Calculated properties

Compound; Symmetry; System; Theory; Remark; Result
monoclinic NaLuAl4; Pm; -; PET-MAD-S 1.6 (machine-learned potential); "doubtful: it relaxed to a cell whose proportions differ from the given one's by over 8%; without LO-TO splitting"; top zone-centre optical mode 311 cm-1
orthorhombic LiNi2SnF9; Cccm; -; PBE+U; -; E_form -2.56 eV/atom
rhombohedral LaGaO3; -; +1.5% biaxial strain in the (0001) plane; MACE-MPA-0 (machine-learned potential); -; "strain energy 5.888 meV per atom; average of the two in-plane principal stresses (tension taken as positive) 5.097 GPa"
monoclinic Ga2Al2N3As; Pm; +1% uniaxial strain along [100]; PBEsol; -; "density of states within about 0.2 eV of the Fermi energy 0.062 states/eV per atom; strain energy 0.889 meV per atom; uniaxial stress (tension positive) 2.171 GPa"